At the ωB97M-V//ωB97X-D3(BJ) level, the TiBr4···CH3 pre-reaction complex for gas-phase abstraction leading to TiBr3 + CH3Br (multiplicity = 2) (remark: not checked against measurements) shows an enthalpy at 298 K with respect to the infinitely separated reactants of -1.6 kJ mol⁻¹.
At the r2SCAN-D4//ωB97X-D3(BJ) level, an intermediate of the gas-phase ligand exchange Ir(acac)(CO)2 + SiH(CH3)3 → IrH(CO)2 + Si(CH3)3(OC(CH3)(CHC(CH3)(O))) (singlet, whose only reacting bonds are the old Ir-O and the new Ir-H; acac: acetylacetonate) (remark: not checked against measurements) shows an enthalpy at 298 K with respect to the infinitely separated reactants of -33.5 kJ mol⁻¹.
At the ωB97M-V//ωB97X-D3(BJ) level, the product complex of the gas-phase ligand exchange Rh(acac)3 + AlH3 → RhH(acac)2 + AlH2(acac) (singlet; acac: acetylacetonate) (remark: not checked against measurements) shows an enthalpy at 298 K with respect to the infinitely separated reactants of -234.7 kJ mol⁻¹.
According to r2SCAN-D4//ωB97X-D3(BJ), the post-reactive complex for ZrCl4 + SiHCl3 → Zr(SiCl3)Cl3 + HCl (silylation, gas phase) (spin-zero state) (remark: not checked against measurements) has an enthalpy at 298 K with respect to the infinitely separated reactants of 163.1 kJ mol⁻¹.
According to r2SCAN-D4//ωB97X-D3(BJ), the product complex for SiCl3(CH2CH2CH3) + Si(NH2)(OSiH3)3 → SiCl2(NH2)(CH2CH2CH3) + SiCl(OSiH3)3 in the gas phase (singlet; second reactant: a molecular model of an amino group on oxide; surface modeled: silicon oxynitride) (remark: not checked against measurements) has an enthalpy at 298 K with respect to the infinitely separated reactants of -27.2 kJ mol⁻¹.
At the ωB97M-V//ωB97X-D3(BJ) level, the intermediate complex on the reactant side of the transition state for the gas-phase insertion MoOCl4 + SiF2 → MoO(SiClF2)Cl3 (spin-zero state) (remark: not checked against measurements) shows an enthalpy at 298 K with respect to the infinitely separated reactants of -32.0 kJ mol⁻¹.
According to r2SCAN-D4//ωB97X-D3(BJ), the reactant complex of the gas-phase abstraction Ru(dmbd)(CO)3 + CH3 → Ru(CH3C(CH2)C(CH2)CH2)(CO)3 + CH4 (doublet; dmbd: 2,3-dimethylbutadiene) (remark: not checked against measurements) has an enthalpy at 298 K with respect to the infinitely separated reactants of -5.1 kJ mol⁻¹.
At the PW6B95-D3(BJ)//ωB97X-D3(BJ) level, the reactant complex of the gas-phase oxidative addition Ru(dmbd)(CO)2 + SiH2Cl2 → Ru(SiH2Cl)(dmbd)Cl(CO)2 (singlet; dmbd: 2,3-dimethylbutadiene) (remark: not checked against measurements) shows an enthalpy at 298 K with respect to the infinitely separated reactants of -119.7 kJ mol⁻¹.
According to r2SCAN-D4//ωB97X-D3(BJ), an intermediate of the gas-phase silylation Ir(acac)(CO)2 + Si2H6 → Ir(SiH3)(CO)2 + SiH3OC(CH3)(CHC(CH3)(O)) (singlet, whose only reacting bonds are the old Ir-O and the new Ir-Si; acac: acetylacetonate) (remark: not checked against measurements) has an enthalpy at 298 K with respect to the infinitely separated reactants of -60.2 kJ mol⁻¹.
According to ωB97M-V//ωB97X-D3(BJ), the product complex of the gas-phase protolysis HfF4 + HI → HfF3I + HF (singlet) (remark: not checked against measurements) has an enthalpy at 298 K with respect to the infinitely separated reactants of 0.9 kJ mol⁻¹.
At the PBE0-D3(BJ)//ωB97X-D3(BJ) level, the pre-reactive complex of the abstraction TaF5 + H → TaF4 + HF in the gas phase (multiplicity = 2) (remark: not checked against measurements; strong spin-orbit coupling is left out) shows an enthalpy at 298 K with respect to the infinitely separated reactants of 0.2 kJ mol⁻¹.
At the PW6B95-D3(BJ)//ωB97X-D3(BJ) level, the reactant complex of the gas-phase reaction Mo(CO)5 + cyclo[NHSiH2NHSiH2] → MoH(cyclo[NSiH2NHSiH2])(CO)5 (singlet; second reactant: a molecular model of a silazane ring of two Si; surface modeled: silicon nitride) (remark: not checked against measurements; a structure keeps a stray imaginary mode) shows an enthalpy at 298 K with respect to the infinitely separated reactants of -105.8 kJ mol⁻¹.
At the ωB97M-V//ωB97X-D3(BJ) level, the pre-reactive complex of the abstraction MoF5 + H → MoF4 + HF in the gas phase (2S+1 = 3) (remark: not checked against measurements) shows an enthalpy at 298 K with respect to the infinitely separated reactants of 0.8 kJ mol⁻¹.
At the PW6B95-D3(BJ)//ωB97X-D3(BJ) level, an intermediate of the gas-phase ligand exchange ScCl3 + BH3 → ScHCl2 + BH2Cl (singlet, with both the old and the new bonds) (remark: not checked against measurements) shows an enthalpy at 298 K with respect to the infinitely separated reactants of -122.4 kJ mol⁻¹.
According to ωB97M-V//ωB97X-D3(BJ), the entrance-channel complex of Si(CH3)3(OCH3)(g) + Si(OOH)(OSiH3)3(g) → Si(CH3)3(OOSi(OSiH3)3)(g) + CH3OH(g) (singlet; second reactant: a molecular model of a hydroperoxide; surface modeled: silica) (remark: not checked against measurements) has an enthalpy at 298 K with respect to the infinitely separated reactants of -47.2 kJ mol⁻¹.
At the ωB97M-V//ωB97X-D3(BJ) level, the reactant complex (RC) for the ligand-exchange reaction SiH3N(CH3)2 + Al(CH3)2Cl → SiH2ClN(CH3)2 + AlH(CH3)2 in the gas phase (spin-zero state) (remark: not checked against measurements) shows an enthalpy at 298 K with respect to the infinitely separated reactants of -112.6 kJ mol⁻¹.
According to PW6B95-D3(BJ)//ωB97X-D3(BJ), the reactant complex of the gas-phase abstraction Ni(tmeda)Cl2 + SiH3 → Ni(tmeda)Cl + SiH3Cl (doublet; tmeda: tetramethylethylenediamine) (remark: not checked against measurements) has an enthalpy at 298 K with respect to the infinitely separated reactants of -120.3 kJ mol⁻¹.
At the PBE0-D3(BJ)//ωB97X-D3(BJ) level, an intermediate of the gas-phase ligand exchange MoF6 + AlH(CH3)2 → MoHF5 + Al(CH3)2F (singlet, with both the old and the new bonds) (remark: not checked against measurements) shows an enthalpy at 298 K with respect to the infinitely separated reactants of -118.0 kJ mol⁻¹.
At the PBE0-D3(BJ)//ωB97X-D3(BJ) level, the post-reactive complex for Ir(CH2CHCH2)(CO)3 + SiH4 → Ir(SiH3)(CO)3 + CH3CHCH2 (silylation, gas phase) (spin-zero state) (remark: not checked against measurements) shows an enthalpy at 298 K with respect to the infinitely separated reactants of -111.3 kJ mol⁻¹.
At the ωB97M-V//ωB97X-D3(BJ) level, the product complex for MoOF4 + Si(CH3)(OSiH3)3 → MoO(CH3)F3 + SiF(OSiH3)3 in the gas phase (singlet; second reactant: a molecular model of a methyl; surface modeled: a low-k organosilicate) (remark: not checked against measurements) shows an enthalpy at 298 K with respect to the infinitely separated reactants of -68.3 kJ mol⁻¹.
According to PBE0-D3(BJ)//ωB97X-D3(BJ), the product complex of the gas-phase silylation Nb((CH3)3CN)(N(CH3)2)3 + SiH4 → Nb((CH3)3CN)(N(CH3)2)2(SiH3) + HN(CH3)2 (spin-zero state) (remark: not checked against measurements) has an enthalpy at 298 K with respect to the infinitely separated reactants of 0.5 kJ mol⁻¹.
According to ωB97M-V//ωB97X-D3(BJ), the product complex of the gas-phase protolysis Mo(CH2CHCH2)Cp(CO)2 + HCOOH → Mo(CH2CHCH2)(HCOO)(CO)2 + CpH (spin-zero state) (remark: not checked against measurements) has an enthalpy at 298 K with respect to the infinitely separated reactants of 50.8 kJ mol⁻¹.
At the PW6B95-D3(BJ)//ωB97X-D3(BJ) level, the reactant complex of the gas-phase reaction Si(CH3)3(N(CH3)2) + cyclo[OSiH2OSiH2] → Si(CH3)3(OSiH2OSiH2N(CH3)2) (singlet; second reactant: a molecular model of a siloxane ring of two Si; surface modeled: silica) (remark: not checked against measurements) shows an enthalpy at 298 K with respect to the infinitely separated reactants of -55.9 kJ mol⁻¹.
At the r2SCAN-D4//ωB97X-D3(BJ) level, an intermediate of the gas-phase silylation Rh(acac)(cod) + SiH4 → Rh(SiH3)(cod) + Hacac (singlet, whose only reacting bonds are the old Rh-O and the new Rh-Si; Hacac: acetylacetone (enol), acac: acetylacetonate, cod: 1,5-cyclooctadiene) (remark: not checked against measurements) shows an enthalpy at 298 K with respect to the infinitely separated reactants of 9.3 kJ mol⁻¹.